DFT results

r²SCAN ΔSCF on r²SCAN+rVV10 geometries predicts that a surface Ru atom (bonded to 2 H and 9 Ru, and to Si of the adsorbate; 0.1 Å above the adsorbate-free surface's top heavy atom; one of 2 alike) beside intact adsorbed SiF2 on Ru(0001) surface with a monolayer of hydrogen adsorbed at fcc hollow sites (surface coverage 0.99 nm⁻²) (remark: its lab check passed, but had no case like this; a bond of the surface opens) has a Ru 3d5/2 binding energy (referenced to the Fermi level, calibrated to one measured line) of 279.77 eV, an EB(Ru 3d5/2) − EB(substrate Ru 3d5/2) of -0.22 eV, a Ru 3d5/2 XPS shift due to initial-state effects, measured from the substrate's own peak of -0.31 eV and a Ru 3d5/2 core-level shift from the substrate line (final-state part only) of 0.09 eV.